Simulation summary

| Crystal | Case | Theory | Remark | Core-level O 1s binding-energy shift (relative to its element's mean in the defect-free film, mean over the 4 sites where it's bonded to 1 In and 1 Ga) [eV] | Core-level O 1s binding-energy shift (relative to its element's mean in the defect-free film, mean over the 3 sites where it's bonded to 1 In, 1 Ga and 1 Zn) [eV] | Core-level O 1s binding-energy shift (relative to its element's mean in the defect-free film, mean over the 3 sites where it's bonded to 1 In and 1 Zn) [eV] |
|---|---|---|---|---|---|---|
| low-density amorphous InGaZnO4 (5.53 g/cm³) | hydroxyl's O at interstitial H (charge -1; with two electrons trapped on metals) | LAK ΔSCF on r2SCAN geometries | a learned potential made the glass; without the cell's charged background, about 0.2 eV higher per unit of positive charge; some sites may ionize in a larger cell; some sites aren't minima in HSE06; most sites include a lasting rearrangement of the glass; most sites are probably less stable than at charge +1 | 1.44 | 1.79 | 0.72 |